complex of added hydrogen and a trivalent silicon center (back-bonded to three C) near the interface in SiO$_2$-covered 4H-SiC(1$\bar{1}$00), 0.4 Å into the 4H-SiC from interface 2
functional: HSE06
remark: one site in one model; a lower structure may be missing; this method missed its lab check
H binding energy E$_b$ (free-atom reference, positive if bound, E$_F$ at 4H-SiC midgap): 2.93 eV
energy released on binding a free H atom with the Fermi level at the bottom of the 4H-SiC conduction band: 3.51 eV

Al_In-H complex near the a-Al$_2$O$_3$/a-In$_3$GaZn$_2$O$_8$ interface, 0.1 Å into the amorphous Al2O3 from interface 1
functional: HSE06
remark: one site in one model; includes a wider rearrangement of the stack; not checked against measurements
H binding energy at fixed charge state q = +1 (free-atom reference, positive = bound): 4.74 eV
binding energy of H relative to a free H atom (positive if bound), Fermi level at midgap of amorphous In$_3$GaZn$_2$O$_8$: 4.39 eV
binding energy E$_b$ referenced to an isolated H atom, positive for a bound state, for the Fermi level at the conduction band minimum of amorphous In$_3$GaZn$_2$O$_8$: 3.26 eV

Fe on Ga's site with added H near the interface of amorphous Al2O3 on amorphous InGaZnO4, 2.3 Å into the amorphous InGaZnO4 from interface 1
functional: r2SCAN
remark: one site in one model; not checked against measurements
H binding energy at fixed charge state q = +2 (free-atom reference, positive = bound): 4.81 eV
H binding energy at fixed charge state q = +1 (free-atom reference, positive = bound): 4.21 eV
H binding energy at fixed charge state q = 0 (free-atom reference, positive = bound): 2.32 eV
dissociation energy for release of a free H atom, E$_F$ = E$_{VBM}$ of a-InGaZnO$_4$: 4.81 eV
binding energy of H relative to a free H atom (positive if bound), Fermi level at midgap of amorphous InGaZnO$_4$: 4.21 eV
binding energy E$_b$ referenced to an isolated H atom, positive for a bound state, for the Fermi level at the conduction band minimum of amorphous InGaZnO$_4$: 3.68 eV

O vacancy with added H near the interface of amorphous HfO2 on monolayer WSe2, 2.0 Å into the amorphous HfO2 from interface 1
functional: r2SCAN+rVV10
remark: one site in one model; the defect moves or rebonds away from this site; includes a wider rearrangement of the stack; a lower structure may be missing; the passivant doesn't stay bonded at the defect; a nearby site is lower; a lower state of another sort isn't counted; an unsure charge correction; not checked against measurements
binding energy (positive if bound) relative to a free H atom (Fermi level at the VBM of monolayer WSe2): 3.20 eV

an N dangling bond (backed by two Si) with added H near the interface of SiO2 on Si3N4, 2.9 Å into the amorphous Si3N4 from interface 2
functional: HSE06
remark: one site in one model; a lower structure may be missing; not checked against measurements
H binding energy at fixed charge state q = 0 (free-atom reference, positive = bound): 4.87 eV
dissociation energy for release of a free H atom, E$_F$ = E$_{VBM}$ of a-Si$_3$N$_4$: 4.87 eV
binding energy of H relative to a free H atom (positive if bound), Fermi level at midgap of amorphous Si$_3$N$_4$: 3.99 eV
binding energy E$_b$ referenced to an isolated H atom, positive for a bound state, for the Fermi level at the conduction band minimum of amorphous Si$_3$N$_4$: 1.77 eV

Hf_Ga-H complex near the a-HfO$_2$/a-InGaZnO$_4$ interface, 2.9 Å into the amorphous InGaZnO4 from interface 1
functional: HSE06
remark: one site in one model; not checked against measurements
dissociation energy for release of a free H atom, E$_F$ = E$_{VBM}$ of a-InGaZnO$_4$: 5.34 eV
binding energy of H relative to a free H atom (positive if bound), Fermi level at midgap of amorphous InGaZnO$_4$: 4.02 eV
binding energy E$_b$ referenced to an isolated H atom, positive for a bound state, for the Fermi level at the conduction band minimum of amorphous InGaZnO$_4$: 2.71 eV

Ge dangling bond (backed by three Ge) with added H near the interface of GeO2 on Ge(001) (model 2), 2.3 Å into the Ge from interface 1
functional: r2SCAN
remark: one site in one model; a lower structure may be missing; not checked against measurements
H binding energy at fixed charge state q = 0 (free-atom reference, positive = bound): 3.15 eV
H binding energy with respect to the isolated atom, Fermi energy at the valence-band edge of Ge (positive if binding is favourable): 2.94 eV
binding energy relative to an isolated H atom with the Fermi level at Ge midgap (positive = bound): 2.81 eV
binding energy referenced to a single H atom in vacuum (n-type limit with E$_F$ at the Ge CBM, positive for exothermic binding): 2.68 eV

Si_3≡Si• + H near the HfO$_2$/Si(001) interface, 0.7 Å into the Si from interface 2, the lower (001) face of Si against HfO2
functional: HISS
remark: one site in one model; a lower structure may be missing; the same calculation in HSE06 missed its lab check
H binding energy at fixed charge state q = 0 (free-atom reference, positive = bound): 3.50 eV
H binding energy with respect to the isolated atom, Fermi energy at the valence-band edge of Si (positive if binding is favourable): 3.47 eV
binding energy relative to an isolated H atom with the Fermi level at Si midgap (positive = bound): 3.10 eV
binding energy referenced to a single H atom in vacuum (n-type limit with E$_F$ at the Si CBM, positive for exothermic binding): 2.40 eV